First-principles data

r²SCAN gives trigonal TiSi4TaC6 [P3m1, #156] (+2.4% biaxial strain in the (10-10) plane, other dimensions held) (remark: doubtful: the average over energy may be far from the value at the Fermi level itself, and can even change the other way) a density of states within about 0.4 eV of the Fermi level of 0.175 states/eV per atom.
HSE06 predicts that trigonal GaAlPBi [P3m1, #156] (on the lattice of GaAlPSb) has a computed smallest direct gap of 0.208 eV.
optB88-vdW predicts that orthorhombic Al3Ta2Si [Fmmm, #69] has a formation energy of 0.0 eV/atom.
r²SCAN gives Cd4SnS3Se2 [Imm2] (remark: without LO-TO splitting) a highest zone-center phonon frequency of 241 cm-1.
mBEEF gives tetragonal Tl2SbBi [I-42d, #122] a volume of 39 Å³/atom.
r²SCAN predicts that triclinic WScLu5O12 [P1, #1] (remark: doubtful) has a hole mass (harmonic mean over directions) of 2.468 m_e.
GGA-PBEsol gives hexagonal Zn2Rh3Sr [P6/mmm, #191] a bulk modulus of 132 GPa.
WC gives triclinic GaInZnSeS2Te [P1, #1] a computed band gap of 1.2 eV.